Q: What does hybrid DFT (HSE06) give for a •C≡Si3 center with O added close to the SiO2/4H-SiC{0001} interface (1.0 Å inside 4H-SiC from interface 2, SiO2/4H-SiC on the (000-1) C face) (remark: one site in one model; the site was built around H, so may be tight; a lower structure may be missing; not checked against measurements)?
A: The passivation reaction energy referenced to O2 molecules, with the Fermi level at midgap of 4H-SiC (negative = exothermic) is -0.94 eV and the passivation reaction energy (negative if exothermic) from H2O, releasing H2 (Fermi level at mid-gap of 4H-SiC) is 1.68 eV.

Task: estimate the hybrid DFT (HSE06) result for an N vacancy complexed with O near the interface of coherently strained Al0.25Ga0.75N on GaN(0001) (1.0 Å into the Al0.25Ga0.75N from interface 1, the Ga face, (0001), of GaN against Al0.25Ga0.75N) (remark: one site in one model; not checked against measurements).
Answer: passivation reaction energy relative to O2 molecules, with the Fermi level at GaN midgap (negative if exothermic) -5.14 eV and passivation reaction energy (negative if exothermic) from H2O, releasing H2 (Fermi level at mid-gap of GaN) -2.52 eV

Q: What does r2SCAN+rVV10 give for a Se vacancy with added O near the interface of amorphous Al2O3 on monolayer WSe2 (1L-WSe2 side of interface 1, defect-interface separation 1.6 Å) (remark: one site in one model; includes a wider rearrangement of the stack; not checked against measurements)?
A: The ΔE of passivation with an O2 molecular reference at EF = E_midgap(1L WSe2), negative = exothermic is -4.70 eV and the passivation reaction energy (negative if exothermic) from H2O, releasing H2 (Fermi level at mid-gap of monolayer WSe2) is -2.21 eV.